DFT results

formula; symmetry; system; functional; remark; result
RuAl (ruthenium monoaluminide); Pm-3m, #221; Ar bound to the Ru vacancy, Ar with 8 Al and 6 Ru neighbors; PBEsol on rescaled r2SCAN geometries; "not checked against measurements; the small cell strains the interstitial, raising its energy"; "interstitial Ar–vacancy binding energy without zero-point correction (positive = attractive) 5.88 eV; vacancy trap binding energy for the argon interstitial (attraction positive, r2SCAN ZPVE included) 5.90 eV"
tetragonal (P42/nmc) HfO2 with Y on 3.12% of the cation sites and Nb on 3.12% of the cation sites; -; stress-free, one quasi-random Hf30YNbO64 cell; r2SCAN+rVV10; -; "⟨Z*⟩ of Y 3.98 e; ⟨Z*⟩ of Hf 5.29 e; ⟨Z*⟩ of Nb 5.96 e; ⟨Z*⟩ of O -2.63 e"